Computed values

3C-silicon carbide (F-43m), (C_{Si} + Hᵢ) complex, 3C polytype, charge 0, spin 1/2, about C3v symmetry, nucleus: Si with 4 C at 1.87 to 1.95 Å, 3.06 Å from the atom with the most spin, mean of 6 alike | r²SCAN on HSE06 geometries | Voronoi spin population of the atom 0.017 electrons
amorphous phase of In-Ga-Zn-O with 2:3:1 cation stoichiometry, O atom (bonded to 1 In, 1 Ga and 1 Zn; 3.20 Å from the defect) at an O vacancy (charge +2; the missing O was bonded to 2 Ga and 1 Zn; nearest metals Zn at 2.2 Å, In at 2.5 Å, Ga at 2.7 Å, Ga at 3.0 Å and Zn at 3.2 Å) | r2SCAN (remark: not checked against measurements; a learned potential made the glass; without the cell's charged background, about 0.2 eV higher per unit of positive charge; with the core hole its sign may differ) | initial-state chemical shift of the O 1s binding energy from its mean in the defect-free film 0.11 eV | O 1s binding energy shift in the initial-state approximation, relative to the same atom without the defect 0.21 eV
the aqueous equilibrium [Co(H2O)6]²⁺ + C7H4O3²⁻ ⇌ [Co(C7H4O3)(H2O)4] + 2 H2O, ligand, in any protonation state: salicylate | LC-ωPBE-D3(BJ)/SMD//B3LYP-D4 with no outer waters (remark: the same calculation in ωB97M-V/SMD missed its lab check; the method's mean absolute error on like measurements is 10.4 log units) | log K for binding at 25 °C 19.6
interstitial Si near the interface of HfO2/SiO2 on Si(001), 2.2 Å into the amorphous SiO2 from interface 2, the first interface of SiO2 with HfO2, bonded to 4 O at charge +2, bonded to 2 O at charge 0 | HSE06 (remark: one site in one model; includes a wider rearrangement of the stack; the defect moves or rebonds away from this site; not converged with the cell's size; its depth differs with its charge; this method missed its lab check) | ε(+2/0) − E_VBM, Si 0.85 eV | trap depth below the Si conduction band, +2/0 transition 0.28 eV | Et − Ev (+2/0), a-SiO₂ 4.51 eV | trap level (+2/0) below EC of a-SiO₂ 2.96 eV | Et − Ev (+2/0), a-HfO₂ 4.04 eV | trap level (+2/0) below EC of a-HfO₂ 1.51 eV